Computed values

wurtzite GaN (P63mc), C on Ga's site next to S on N's site; hybrid DFT (HSE06); Eb ((C_Ga-S_N) (q = +2) from C_Ga (q = +1) + S_N (q = +1), positive if bound): 0.49 eV; Eb ((C_Ga-S_N) (q = +1) from C_Ga (q = +1) + S_N (q = +1) + e⁻, positive if bound): 1.20 eV
rhombohedral ordered Mg0.5Zn0.5Se0.5S0.5 (R3m, #160), Sm substitutional on Zn (SmZn); r²SCAN with HSE06 band edges (remark: further charges may be stable; 4f levels left out); transition level ε(+/−) measured from the VBM: 2.93 eV; transition level ε(+/−) measured down from the CBM: 0.09 eV